We ran r²SCAN on MgFeCo2 in R3m and found that its ΔEf is 0.09 eV/atom.
When WMoO5 in P21/c is calculated with r2SCAN+rVV10, the ρ is 7.42 g/cm^3, the energy relative to competing phases is 60 meV per atom, the atomisation energy per atom is 6.29 eV/atom and the electronic DOS g(EF) is 0.12 per eV per atom.
When monoclinic BiBrHg₃S₃Se in Pm, no. 6 is calculated with r2SCAN+rVV10, the cell volume per atom is 27.6 Å^3/atom.
We ran r2SCAN+DMFT at 600 K with a fixed double counting on orthorhombic ordered MnNiGe₀.₅Si₀.₅ in Pmc2₁, no. 26 (double counting: fixed, kelvin: 600) and found that its minimum of the magnetic-ion character at the VBM and at the CBM (DMFT, 0 if gapless or if the gap is set by a wide band) is 0.00 %.
We ran r²SCAN on tetragonal Fe₂MgSr in I4/mmm, no. 139 and found that its maximum local magnetic moment is 2.96 Bohr magnetons, its volume magnetization μ0M is 0.00 T, its magnitude of the spin polarization at the Fermi level is 0.00 % and its energy gain of the FM state over the most stable alternative spin configuration is -9 meV per magnetic atom.
We ran r²SCAN on monoclinic MgNaO₆ScTe in P2₁, no. 4 and found that its bulk elastic modulus is 140 GPa.
We ran r²SCAN on the (21-32) surface of Ca3SiO5 in P63mc (remark: perhaps lowered by a distortion) and found that its surface energy γ is 1.38 J m⁻².
We ran r²SCAN on triclinic Ca₂Cu₂Te₃ in P1̄, no. 2 and found that its magnetic moment is 0.00 μB/atom.